First-principles data

* Ti2Ru3Ga [P4/mmm, No. 123], (110) surface plane, 8.6 Å film: r²SCAN+SOC (remark: doubtful: it includes the strain energy of another functional's geometry) surface formation energy 2.5 J/m2
* Ca3InN3 [P63/m], (0001) surface, 7.5 Å film: rMS-RPBEl (remark: doubtful: it includes the strain energy of another functional's geometry) surface formation energy 0.4 J/m2
* YZr2N3 [P-3m1], (10-10) surface, 14.2 Å film: r²SCAN+SOC surface formation energy 2.8 J/m2
* VNiGa [P6_3/mmc, No. 194], (11-20) surface plane, 8.2 Å film: LDA (remark: doubtful: it includes the strain energy of another functional's geometry) surface formation energy 2.2 J/m2
* CaInO2Cl [C2/m, No. 12], (100) surface plane, 10.8 Å film: MACE-MPA-0+D3(BJ) (machine-learned potential) surface formation energy 0.8 J/m2
* ordered Sn0.4Ge0.6Se0.8Te0.2 [Cm, No. 8], (010) surface plane, 8.2 Å film: r²SCAN+SOC (remark: doubtful: it includes the strain energy of another functional's geometry) surface formation energy 0.2 J/m2
* CaBi2O4 [C2/m, No. 12], (110) surface plane, 13.3 Å film: PBEsol surface formation energy 0.6 J/m2
* NbPd2 [Immm, No. 71], (010) surface plane, 7.8 Å film: HSE06 (remark: doubtful: it includes the strain energy of another functional's geometry) surface formation energy 2.4 J/m2
* HfOsAs [P-62m, No. 189], (10-10) surface plane, 11.3 Å film: MACE-MPA-0 (machine-learned potential) surface formation energy 1.9 J/m2
* AcCN2F [P2_1/m, No. 11], (010) surface plane, 8.2 Å film: HSE06 surface formation energy 0.6 J/m2
* V2Al3 [P4132], (001) surface, 8.3 Å film: PET-OMat-S (machine-learned potential) surface formation energy 1.7 J/m2
* Ca2PN3 [Cmce, No. 64], (001) surface plane, 5.6 Å film: HSE06 surface formation energy 1.2 J/m2
* MnFe2F8 [I-42m, No. 121], (101) surface plane, 8.7 Å film: CHGNet 0.3.0 (machine-learned potential) (remark: not the ground state) surface formation energy 0.4 J/m2
* MgScHfFe [P4mm, No. 99], (110) surface plane, 4.3 Å film: PBEsol surface formation energy 1.4 J/m2
* ordered Rb0.5K0.5CdAs [P-3m1, No. 164], (11-20) surface plane, 9.0 Å film: MACE-MPA-0 (machine-learned potential) surface formation energy 0.4 J/m2
* UPS [P4/nmm], (100) surface, 3.7 Å film: PET-OMat-S (machine-learned potential) surface formation energy 0.9 J/m2